Simulation summary

At the GGA-PBEsol level, Ba1 O9 Sr2 Ti3 (P4/mmm) (uniaxial ε_[110] = +3%, ε_⊥ = 0) shows a mean electron mass of 0.56 m_e. At the DFT-LDA level, Ge3N4 (P31c) (+3% biaxial strain in the (0001) plane) shows a mean electron mass of 0.24 m_e. According to DFT-LDA, Al1 As2 In2 P1 (Cm) (uniaxial ε_[010] = +1.6%, ε_⊥ = 0) has a mean electron mass of 0.05 m_e. At the GGA-PBE level, Mg5 S8 Zn3 (R3m) (under 2.5 GPa) shows a mean electron mass of 0.40 m_e. At the GGA-PBE level, RbBiO2 (R-3m) shows a mean electron mass of 0.34 m_e. At the r²SCAN level, InGaSTe (Pm) (+2.4% biaxial strain in the (001) plane, other dimensions held) (remark: doubtful: the k-points may have missed a band edge, or a crossing of bands) shows a mean electron mass of 0.37 m_e. At the GGA-PBEsol level, Al2 Hf1 O6 Sn1 (P4/mmm) shows a mean electron mass of 0.47 m_e. At the PW91 level, As4 Mg1 Si2 Zn1 (I-4) (uniaxial ε_[110] = -3.6%, ε_⊥ = 0) (remark: doubtful) shows a mean electron mass of 0.23 m_e. According to r²SCAN+rVV10, Li1 Na1 O6 Ta2 (Pmm2) has a mean electron mass of 0.49 m_e. At the GGA-PBE level, CaNb2O6 (calcium metaniobate) (P42/mnm) ((001)-plane biaxial strain: -3.6%) shows a mean electron mass of 1.33 m_e. At the GGA-PBEsol level, AlInGa4P4As2 (Cm) (+2% biaxial strain in the (100) plane, other dimensions held) shows a mean electron mass of 0.07 m_e. At the GGA-PBE level, InGa2B3N6 (P3m1) (at 4.5 GPa) shows a mean electron mass of 0.48 m_e. According to r²SCAN, Zr4HfO10 (Immm) (at 3 GPa) has a mean electron mass of 0.88 m_e. At the GGA-PBEsol level, Pb2 Se4 Si1 (P21/c) (biaxially strained by +1.5% in the (001) plane, cell otherwise fixed) (remark: doubtful: the result may have an error that comes from the set-up or the analysis) shows a mean electron mass of 0.53 m_e. At the r²SCAN level, K6 O7 Si2 (P21/c) shows a mean electron mass of 0.49 m_e. At the WC level, AlIn2Ga3N6 (Cm) (+1% uniaxial strain along [100]) shows a mean electron mass of 0.12 m_e. At the vdW-DF-cx level, Cd8 S5 Se3 (P3m1) shows a mean electron mass of 0.10 m_e. According to GGA-PBEsol, Lu1 O3 Y1 (R-3c) has a mean electron mass of 0.46 m_e. At the rSCAN level, C2 Ga1 N1 (P2221) shows a mean electron mass of 0.61 m_e. At the GGA-PBE level, Ba3 Hf1 O9 Ti2 (P4mm) (uniaxial ε_[001] = -3%, ε_⊥ = 0) shows a mean electron mass of 0.67 m_e. At the LAK level, Ge1 Si9 (Cm) (+2% [010] uniaxial strain) shows a mean electron mass of 0.30 m_e. At the r²SCAN+D3(BJ) level, CsCl-type caesium auride (Pm-3m) shows a mean electron mass of 0.25 m_e. According to PBE+U, Pb2HfTiSe6 (Pmm2) has a mean electron mass of 0.86 m_e. At the GGA-PBE level, Ga1 N4 Sc2 Y1 (P4/mmm) ((001)-plane biaxial strain: +1.5%) shows a mean electron mass of 0.25 m_e.